At the HSE level, Si_Ge-In_Ge in diamond-cubic germanium [Fd-3m] (remark: shallow levels aren't counted) shows a charge state with the lowest formation energy at every E_F in the gap of -1 e. At the HSE level, Si_In-N_P in zinc-blende indium(III) phosphide [F-43m] (remark: shallow levels aren't counted) shows a charge state with the lowest formation energy at every E_F in the gap of 1 e. According to HSE, P_Si-B_Si in diamond cubic silicon [Fd-3m] (remark: shallow levels aren't counted) has a charge state with the lowest formation energy at every E_F in the gap of 0 e. According to HSE, C on As's site next to Si on As's site in zinc-blende GaAs [F-43m] (remark: shallow levels aren't counted) has a charge state with the lowest formation energy at every E_F in the gap of -2 e. According to HSE, a H_i center in tetragonal STO [I4/mcm] (remark: sensitive to the host's soft mode; the perfect host can distort, which the reference lacks; shallow levels aren't counted) has a charge state with the lowest formation energy at every E_F in the gap of 1 e. According to HSE, Zr_Ga-In_Ga in monoclinic gallium(III) oxide (remark: shallow levels aren't counted) has a charge state with the lowest formation energy at every E_F in the gap of 1 e. According to HSE, a Na_Sn center in alpha-stannous oxide (remark: shallow levels aren't counted) has a charge state with the lowest formation energy at every E_F in the gap of -1 e. According to HSE, Sn_In-Si_In in CuAu-I ordered In0.5Ga0.5As [P-4m2] (an ordered alloy) (remark: shallow levels aren't counted) has a charge state with the lowest formation energy at every E_F in the gap of 2 e.